Computed values

BaNiCu4 (space group P-6m2, hexagonal) by r2SCAN meta-GGA => calculated density 7.74 g/cm^3, E_hull (compound itself excluded from the hull) 67 meV/atom, cohesive energy per atom 3.66 eV atom⁻¹, total DOS at the Fermi energy 0.40 per eV per atom
La23TcO24(O2)12 (space group Pm, monoclinic) by r2SCAN meta-GGA => calculated density 6.09 g/cm^3, E_hull (compound itself excluded from the hull) 86 meV/atom, cohesive energy per atom 6.26 eV atom⁻¹
ReTcTe4 (space group P-1, triclinic) by vdW-DF-cx => calculated density 8.85 g/cm^3, E_hull (compound itself excluded from the hull) 14 meV/atom
Sc2Ti6N7 (space group Fm-3m, cubic) by DFT (PBEsol) => calculated density 5.08 g/cm^3, E_hull (compound itself excluded from the hull) 32 meV/atom, total DOS at the Fermi energy 0.38 per eV per atom
GdWO4Cl (space group C2/m) by r2SCAN meta-GGA => calculated density 5.83 g/cm^3, E_hull (compound itself excluded from the hull) -17 meV/atom, cohesive energy per atom 6.33 eV atom⁻¹
Tl4Cu3CdF12 (space group Im-3, cubic) by r2SCAN meta-GGA => calculated density 7.55 g/cm^3, E_hull (compound itself excluded from the hull) 2 meV/atom, cohesive energy per atom 3.58 eV atom⁻¹
CaFeO4 (space group I41/amd, tetragonal) by r2SCAN meta-GGA => calculated density 3.27 g/cm^3, E_hull (compound itself excluded from the hull) 77 meV/atom, cohesive energy per atom 4.84 eV atom⁻¹
LiCd2GaO4 (space group Pc, monoclinic) by r2SCAN meta-GGA => calculated density 5.72 g/cm^3, E_hull (compound itself excluded from the hull) 44 meV/atom, cohesive energy per atom 3.91 eV atom⁻¹